Simulation summary

TASK predicts that interstitial C near the nitrided SiO2/4H-SiC(11-20) interface (0.1 Å into the amorphous SiO2 from interface 2, bonded to 1 H + 1 N + 1 Si at charge +2, bonded to 1 O + 2 Si at charge -2) (remark: one site in one model; shallow levels aren't counted; the defect moves or rebonds away from this site) has a most stable charge state from the VBM to the CBM of 4H-SiC of 0.00 e.